## hexagonal Ti5Si3 (P6_3/mcm, #193), C hopping between interstitial positions, in the (001) plane, where transport is slowest
r2SCAN + harmonic transition-state theory results
remark: not checked against measurements; a lower path may have been missed
common logarithm of the diffusion constant in m² s⁻¹ at 100 °C: -57.6
common logarithm of the diffusion constant in m² s⁻¹ at 400 °C: -34.3
common logarithm of the diffusion constant in m² s⁻¹ at 800 °C: -23.5
apparent activation energy of the diffusion coefficient at 400 °C: 3.86 eV
base-10 logarithm of the Arrhenius prefactor for diffusion in m²/s at 400 °C: -5.4

## InP(110) (clean surface), N atom (in C2H6N; bonded to 2 C, and to P of the surface) of reacted Sn(NMe2)4 (split into C6H18N3Sn (on In) and C2H6N (on P)), adsorbed at an areal density of 0.68/nm²
r2SCAN+rVV10 results
remark: other products may be lower
bond distance R(N–C): 1.45 Å
N–P bond length to the surface: 1.73 Å
vertical distance above the highest heavy atom of the adsorbate-free surface: 1.1 Å

## 2H-WSe2 (P63/mmc) with a substitutional Zr_W density of 6.7×10²⁰ cm⁻³ (4.17% of the W sublattice), layered crystal in bulk form, ordered neutral dopants, lattice vectors from the r2SCAN+rVV10-relaxed undoped crystal
r2SCAN on r2SCAN+rVV10 geometries results
remark: the same calculation in HSE06 missed its lab check
effect of spin-orbit interaction on the optical effective mass m*_opt (pure host, rigid bands, equal hole count): 2 %

## alpha-MoO3 (Pnma, #62), Ar interstitial defect (Ar_i)
HSE06 results
remark: a lower state may be missing; the carriers may be the host's own; a charge may not be stable; a further charge may be stable; this method missed its lab check
minimum stable charge q_min: -1 e

## amorphous In-Ga oxide (In:Ga = 2:1), O atom (bonded to 3 In and 1 Ga; 3.03 Å from the defect) at an O vacancy holding one H (charge +1; as H on metal; the missing O was bonded to 4 In; nearest metals In at 2.2 Å, In at 2.2 Å, In at 2.4 Å, In at 2.6 Å and In at 3.6 Å)
r²SCAN results
remark: not checked against measurements; a learned potential made the glass; without the cell's charged background, about 0.2 eV higher per unit of positive charge; with the core hole its sign may differ
initial-state chemical shift of the O 1s binding energy from its mean in the defect-free film: 0.15 eV
initial-state O 1s core-level binding energy shift relative to the same atom in the defect-free structure: 0.18 eV

## amorphous indium gallium oxide with an atomic In:Ga ratio of 1:2, O atom (bonded to 2 In and 1 Ga; 3.69 Å from the defect) at an O vacancy holding one H (charge +1; as H on metal; the missing O was bonded to 2 In and 1 Ga; nearest metals Ga at 1.7 Å, In at 2.1 Å, In at 2.3 Å, Ga at 3.4 Å and Ga at 3.5 Å)
r²SCAN results
remark: such values missed their lab check; a learned potential made the glass
oxygen-17 quadrupolar coupling C_Q: 5.51 MHz
EFG asymmetry parameter η: 0.37

## m-HfO2, defect pair of a Nb-on-Hf substitution and a Zr-on-Hf substitution (Nb_Hf–Zr_Hf), charge -1, spin 1, about C1 symmetry, nucleus: Hf with 7 O at 2.04 to 2.26 Å, 3.41 Å from the atom with the most spin
r2SCAN on HSE06 geometries results
remark: hardly checked against measurements for such a metal; the isotropic part lacks core polarization
isotropic hyperfine coupling constant of ¹⁷⁷Hf: 5.14 MHz
¹⁷⁷Hf anisotropic hyperfine parameter b (A∥ = a + 2b): -0.11 MHz

## HfZrO4 (Pc), La on Zr's site next to Si on Hf's site, polar orthorhombic phase, Hf and Zr in alternate (001) planes, charge -1, atom: Zr with 8 O at 2.01 to 2.38 Å, 3.5 Å from the defect
HSE06 ΔSCF on r2SCAN geometries results
remark: such values missed their lab check, which had only other elements
ΔEB(Zr 3d) relative to the perfect crystal: 0.04 eV

## hydroxyl-terminated beta-Ga2O3 (010) surface carrying 5.8 OH/nm² at terminal sites and 5.8 OH/nm² at bridging sites, C atom (in C5H7O2; bonded to 3 H and C; 2.8 Å above the adsorbate-free surface's top heavy atom) of reacted acetylacetone (enol) (split into C5H7O2 (on Ga) and H (on O)), adsorbed at an areal density of 0.73/nm²
HSE06 ΔSCF on r2SCAN+rVV10 geometries results
remark: not checked against measurements; other products may be lower
C 1s core-level shift (CLS) referenced to the C atom bonded to 3 H and one C, 1.49 Å from the adjacent heavy atom, in an isolated acetylacetone molecule: -0.52 eV

## reactant complex (RC) for the ligand-exchange reaction TaH3I2 + AlH3 → TaH4I + AlH2I in the gas phase, singlet state
ωB97X-D3(BJ) results
Al–I distance (bond formed in the reaction): 4.03 Å
Mayer bond order for the aluminum–iodine bond established in the course of the reaction: 0.00

## α-cristobalite SiO2(101) with 4.9 single silanols per nm², reaction O-Si(SiCl3)Cl2* + H2O + NH3 → O-Si(SiCl3)Cl(OH)* + NH3·HCl (co-reactant's ligand exchange; following O-H* + Si2Cl6 → O-Si(SiCl3)Cl2* + HCl; the grafted Si is bonded to one O of the surface; SiCl3 = trichlorosilyl), 1.63 nm² cell
r2SCAN+rVV10 results
remark: this method missed its lab check on barriers
energy barrier relative to the adsorbed reactants: 0.20 eV
TS energy relative to isolated reactants: -1.12 eV
ΔE‡_rev (adsorbed products → TS): 1.19 eV

## wurtzite AlN (P6_3mc, #186), Mn-on-Al substitution (Mn_Al), charge +1, spin 3/2, about Cs symmetry, nucleus: Al with 4 N at 1.87 to 1.94 Å, 3.13 Å from the atom with the most spin
PBEsol on HSE06 geometries results
remark: the isotropic part lacks core polarization
²⁷Al Fermi contact coupling A_iso: 4.22 MHz
²⁷Al anisotropic hyperfine constant b (A∥ = a + 2b): 0.85 MHz

## amorphous gallium zinc oxide with an atomic Ga:Zn ratio of 1:2, Zn atom (bonded to 4 O; 2.89 Å from the defect) at an O vacancy with one H 3.8 Å away (charge -1; as H on metal; the missing O was bonded to 2 Ga and 1 Zn; the metals nearest to the vacant site are Zn at 1.7 Å, Ga at 1.8 Å, Zn at 2.1 Å, Zn at 2.4 Å and Zn at 2.8 Å)
LAK on r2SCAN geometries results
remark: such values missed their lab check; a learned potential made the glass; metals trap two of the electrons, and in HSE06 such forms are almost never as stable as charge +1
C_Q(⁶⁷Zn): 24.7 MHz

## orthorhombic Si2CN4 (Aea2, #41), Co-on-Si substitution (Co_Si)
HSE06 results
remark: this method missed its lab check on levels
spectral width of the emission at T = 300 K (e⁻ capture, initial q = -1): 0.71 eV

## amorphous gallium zinc oxide with an atomic Ga:Zn ratio of 5:1, O atom (bonded to 3 Ga at 1.84 to 1.88 Å), melt-quench model no. 7, without defects
r²SCAN results
remark: such values missed their lab check; a learned potential made the glass
oxygen-17 quadrupolar coupling C_Q: 5.43 MHz
EFG asymmetry parameter η: 0.22

## gaseous Se2, name: diselenium
G0W0@ωB97X-D3(BJ)//ωB97X-D3(BJ) results
remark: not checked against measurements
vertical ionization energy from occupied level 7 (counted from the HOMO, degenerate levels as one): 20.0 eV
vertical ionization energy from occupied level 8 (counted from the HOMO, degenerate levels as one): 23.4 eV
vertical ionization energy from occupied level 9 (counted from the HOMO, degenerate levels as one): 24.2 eV

## one P atom on free-standing 1H-MoS2 monolayer containing one O_S substitution in the upper S sublayer, translocation transition state
rev-vdW-DF2 on r2SCAN+rVV10 geometries results
remark: bonds of the sheet break open
net spin moment: 1 μB

## hexagonal La2O3, defect pair of a Hf-on-La substitution and a Sr-on-La substitution (Hf_La–Sr_La), q = -2, 4-fold coordinated O site, host O–La bond lengths 2.37–2.45 Å
r²SCAN results
Bader atomic charge at a single La site (distance to defect centre: 5.0 Å): 2.07 e
Bader atomic charge at a single La site (distance to defect centre: 5.1 Å): 2.08 e
Bader atomic charge at a single O site (distance to defect centre: 5.2 Å): -1.39 e
Bader atomic charge at a single La site (distance to defect centre: 5.4 Å): 2.08 e

## reaction PtCl2(CO)2* + H* → PtCl(CO)2* + HCl* on Si-terminated PtSi(011) (axes b < a < c) precovered with 2.5 H per nm², surface cell area 1.58 nm²
r2SCAN+rVV10//rev-vdW-DF2 results
remark: the same calculation in rev-vdW-DF2 missed its lab check on clean surfaces' barriers; the barrier may be too high, as the path starts above the reactants' lowest state; the clean surface's value is doubtful
transition-state destabilisation relative to the clean surface, both energies referenced to the gas (positive = less stable): 0.02 eV

## polar o-phase of ZrO2 (Pca2₁), (011) film, ε_biax = 0%, homogeneous ferroelectric switching, layer-swapping path (polar to spacer, spacer to polar)
PBEsol results
remark: not checked against measurements
polarization reversal barrier: 43.2 meV per formula unit
c-axis spontaneous polarization, half the polarization change on switching: 54.5 μC/cm2

## reaction Hf(CH3O)(MeCp)2(NH2)* + H* → Hf(MeCp)2(NH2)* + CH3OH* on Hf/N-terminated HfN(100)
harmonic transition-state theory on optB88-vdW//rev-vdW-DF2 results
remark: the same calculation in rev-vdW-DF2 missed its lab check on barriers; the barrier may be too low, as DFT didn't follow the whole path; the barrier may be far too high, as the path may not begin at the reactant's lowest pose
log10 of the forward rate coefficient in s⁻¹ per surface site at 200 °C, for unit coverages of the reactants: -22.5
log10 of the forward rate coefficient in s⁻¹ per surface site at 300 °C, for unit coverages of the reactants: -16.2
log10 of the forward rate coefficient in s⁻¹ per surface site at 400 °C, for unit coverages of the reactants: -11.8
log10(k_rev/s⁻¹) at 300 °C, per site at unit coverages: 2.3

## amorphous gallium zinc oxide with an atomic Ga:Zn ratio of 2:1, O atom (bonded to 2 Ga and 1 Zn; 3.24 Å from the defect) at interstitial H (charge +1; as a hydroxyl; nearest metals Ga at 2.4 Å, Zn at 2.5 Å, Zn at 2.6 Å, Ga at 2.8 Å and Ga at 3.1 Å)
r²SCAN results
remark: not checked against measurements; a learned potential made the glass; without the cell's charged background, about 0.2 eV higher per unit of positive charge; with the core hole its sign may differ
initial-state chemical shift of the O 1s binding energy from its mean in the defect-free film: 0.37 eV
initial-state O 1s core-level binding energy shift relative to the same atom in the defect-free structure: 0.25 eV

## amorphous In-Ga-Zn-O (In:Ga:Zn = 2:3:1), O atom (bonded to 1 In and 2 Ga; 2.47 Å from the defect) at an O vacancy holding one H (charge -1; as H on metal; the missing O was bonded to 2 In and 1 Ga; nearest metals In at 1.6 Å, Ga at 2.4 Å, In at 2.4 Å, Ga at 2.8 Å and Zn at 3.1 Å)
HSE06 on r2SCAN geometries results
remark: such values missed their lab check; a learned potential made the glass; metals trap two of the electrons, and in HSE06 such forms are almost never as stable as charge +1
oxygen-17 quadrupolar coupling C_Q: 6.06 MHz

## interstitial H near the interface of ZrO2/SiO2 on Si(001), 2.7 Å into a-SiO2 from interface 3, where SiO2 meets ZrO2 (second interface), +1 charge: 1 O neighbour(s), -1 charge: 1 Si neighbour(s)
TASK results
remark: one site in one model; the same calculation in HSE06 missed its lab check
energy of the +1/-1 charge transition level above the valence-band maximum of silicon: 0.40 eV

## a-SrTiO3, reaction Sr-O + HF → Sr-F + H-O of one molecule with one Sr-O bond, at one 2.55 Å bond chosen for a low-lying TS, where the attacked Sr has 6 O neighbors and the leaving O has 1 Ti and 3 Sr, at 93°, 100° and 143° to the bond
PBE0-D3(BJ) on r2SCAN+rVV10 geometries results
remark: the same calculation in r2SCAN+rVV10 missed its lab check on reaction energies; a learned potential made the glass; other bonds change too; the search is unsure in glasses with a metal; the molecule falls apart with no barrier; the attacked bond doesn't fully break
reaction energy relative to the gas-phase molecule and the pristine glass (negative = exothermic): -1.57 eV

## reaction NiCp(NO)* → Ni(Cp)* + NO* on Si-terminated NiSi2(111) precovered with 5.2 CH3 per nm², surface cell area 1.15 nm²
optB88-vdW//rev-vdW-DF2 results
remark: the same calculation in rev-vdW-DF2 missed its lab check on clean surfaces' barriers; it binds differently on the clean surface
transition-state destabilisation relative to the clean surface, both energies referenced to the gas (positive = less stable): 0.55 eV

## surface reaction MoO2Cl2_ad → MoO2Cl_ad + Cl_ad on Si-terminated Mo3Si(110) in the presence of 17.7 coadsorbed Mo per nm², surface cell area 1.35 nm²
harmonic transition-state theory on RPBE//rev-vdW-DF2 results
remark: an adsorbed state may be short-lived; it may split as it lands; may be too fast, as any rise to the separated fragments isn't counted
log₁₀ of the forward rate constant kf (s⁻¹) at 200 °C: 12.6
log₁₀ of the forward rate constant kf (s⁻¹) at 300 °C: 12.6
log₁₀ of the forward rate constant kf (s⁻¹) at 400 °C: 12.6

## amorphous In-Ga-Zn-O (In:Ga:Zn = 2:1:2), O atom (bonded to 2 In, 1 Ga and 1 Zn; to 1 In, 1 Ga and 2 Zn without the defect; 2.23 Å from the defect) at an O vacancy with one H 3.2 Å away (charge -1; as H on metal; the missing O was bonded to 1 In, 1 Ga and 2 Zn; the metals nearest to the vacant site are Ga at 1.5 Å, In at 1.9 Å, Zn at 2.2 Å, In at 3.0 Å and In at 3.6 Å)
HSE06 on r2SCAN geometries results
remark: such values missed their lab check; a learned potential made the glass; metals trap two of the electrons, and in HSE06 such forms are almost never as stable as charge +1
oxygen-17 quadrupolar coupling C_Q: 2.58 MHz

## 3C-SiC (F-43m, #216), defect pair of a B-on-C substitution and a P-on-Si substitution (B_C–P_Si), 3C polytype, charge 0, C3v symmetry, atom: the defect's B, with 1 P and 3 Si as neighbours
RPBE at r2SCAN's lattice results
largest wavenumber from the one-atom partial Hessian (rest of the lattice frozen): 813 cm-1

## short-circuited Cr(110)/Pca2_1-Hf0.5Zr0.5O2(001)/Cr(110) heterostructure, 8 cation planes thick, ordered alloy, bcc Cr strained to fit the film, abrupt single-domain model, polarization counted from cubic fluorite, polarized from bottom to top, with one O moved from the film's outermost layer into the electrode at the top interface, one per 79 Å², neutral cell, planes counted from the interface that the polarization points away from
r2SCAN+rVV10 results
remark: not checked against measurements; the electrode is strained by up to 5.4%
layer-resolved defect-induced band shift vs. EF (cation layer 7): -0.08 eV
layer-resolved defect-induced band shift vs. EF (cation layer 8): -0.09 eV

## amorphous In-Ga-Zn-O (In:Ga:Zn = 1:4:1), O atom (bonded to 1 In and 3 Ga at 1.86 to 2.51 Å), melt-quench model no. 3, without defects
HSE06 on r2SCAN geometries results
remark: such values missed their lab check; a learned potential made the glass; the sign means little, as η is near 1
oxygen-17 quadrupolar coupling C_Q: 2.66 MHz

## amorphous gallium zinc oxide with an atomic Ga:Zn ratio of 1:5, O atom (of a hydroxyl; neighbours Zn at 2.01 Å (which has 4 O), Zn at 2.03 Å (4 O), Zn at 2.07 Å (4 O); H at 0.968 Å; 0.97 Å from the defect) at interstitial H (charge +1; as a hydroxyl; nearest metals Zn at 2.3 Å, Zn at 2.5 Å, Zn at 2.5 Å, Zn at 2.6 Å and Zn at 2.7 Å), 1 eV line broadening, absolute energy scale set by the measured peak of ZnO
LAK with a full core hole on r2SCAN geometries results
remark: not checked against measurements; a learned potential made the glass
O K-edge XAS peak cross-section (1st of 2 peaks): 1.29 Mb
O K-edge XAS intensity at the top of peak 2 of 2 (as a cross section): 1.16 Mb